Simulation summary

CdZn₃O₄ (cadmium zinc oxide) in Pm, +1.5% biaxial strain in the (001) plane / DFT-PBE (remark: doubtful: the gap is so narrow that the bands may be inverted) / hole effective mass mh* harmonically averaged over directions 0.207 mₑ
Sc₅Al₂N₇ (scandium aluminum nitride) in C2/m / DFT-PBE (remark: doubtful: the gap is so narrow that the bands may be inverted) / hole effective mass mh* harmonically averaged over directions 0.400 mₑ
Ga₃AlO₆ (gallium aluminum oxide) in Cm, +1.5% shear strain between [100] and [010] / rSCAN / hole effective mass mh* harmonically averaged over directions 3.402 mₑ
Mo₄SeTe₇ in P3m1, +0.5% biaxial strain in the (0001) plane / DFT-PBE / hole effective mass mh* harmonically averaged over directions 1.432 mₑ
ZrNI in R-3m, -1.5% biaxial strain in the (0001) plane / PBE+D3(BJ) / hole effective mass mh* harmonically averaged over directions 0.538 mₑ / elastic strain energy 6.707 meV/atom / mean biaxial stress (tension positive) -3.520 GPa
wurtzite BAs in P6₃mc / optB88-vdW / hole effective mass mh* harmonically averaged over directions 0.287 mₑ
Sn₃S₂Se₄, free-standing 2D crystal / DFT (r2SCAN) / hole effective mass mh* harmonically averaged over directions 0.417 mₑ
InAlO₃ (indium aluminum oxide) in R32 / DFT-PBEsol (remark: doubtful) / hole effective mass mh* harmonically averaged over directions 1.797 mₑ
KBiTi₂O₆ (potassium bismuth titanium oxide) in Fm-3m, at 8 GPa / GLLB-SC (remark: doubtful) / hole effective mass mh* harmonically averaged over directions 1.736 mₑ
LaBi2AlO6 in R3 / PW91 (remark: doubtful) / hole effective mass mh* harmonically averaged over directions 2.450 mₑ
Ta₂O₅ (tantalum oxide) in Cmmm / RPBE / hole effective mass mh* harmonically averaged over directions 2.264 mₑ
B₃N₂P in P-6m2 / r²SCAN+rVV10 (remark: doubtful: the gap is so narrow that the bands may be inverted) / hole effective mass mh* harmonically averaged over directions 0.072 mₑ
Hf₂ZrTiSe₈ (hafnium zirconium titanium selenide) in P-42m / DFT-PBEsol (remark: doubtful: the gap is so narrow that the bands may be inverted) / hole effective mass mh* harmonically averaged over directions 0.145 mₑ
Sr₂MgGe₂O₇ melilite / DFT-PBE (remark: doubtful) / hole effective mass mh* harmonically averaged over directions 5.640 mₑ
ScSbSe2Te in R3m, +2.25% uniaxial strain along [1-100] / PBE+D2 / hole effective mass mh* harmonically averaged over directions 0.467 mₑ
Ta₃VO₁₀ (tantalum vanadium oxide) in Pm, +2% biaxial strain in the (001) plane, other dimensions held / GLLB-SC (remark: doubtful) / hole effective mass mh* harmonically averaged over directions 3.631 mₑ
double perovskite Cs₂KInF₆, +4.5% shear strain between [110] and [001] / DFT (LDA) (remark: doubtful) / hole effective mass mh* harmonically averaged over directions 1.960 mₑ
Mg₂CdZnO₄ (magnesium cadmium zinc oxide) in Pm / DFT (r2SCAN) (remark: doubtful) / hole effective mass mh* harmonically averaged over directions 0.885 mₑ
ScGaO₃ (scandium gallium oxide) in R-3, on the lattice of InGaO3 / DFT-PBE / hole effective mass mh* harmonically averaged over directions 1.642 mₑ
CaCeZr₂O₇ (calcium cerium zirconium oxide) in Imma / DFT-PBE / hole effective mass mh* harmonically averaged over directions 1.537 mₑ
Sn₃Ge₃N₈ in C2, +1% uniaxial strain along [100] / DFT (r2SCAN) (remark: doubtful) / hole effective mass mh* harmonically averaged over directions 1.531 mₑ
Y₂SiWO₈ in I-4, +0.5% uniaxial strain along [001] / DFT-PBEsol (remark: doubtful) / hole effective mass mh* harmonically averaged over directions 3.362 mₑ
double perovskite Sr₂MgWO₆ in I4/m, -3% biaxial strain in the (001) plane, other dimensions held / revPBE+SOC (remark: doubtful) / hole effective mass mh* harmonically averaged over directions 2.222 mₑ
Cs₄ZrGeCl₁₂ in R-3m / DFT (LDA) (remark: doubtful) / hole effective mass mh* harmonically averaged over directions 2.200 mₑ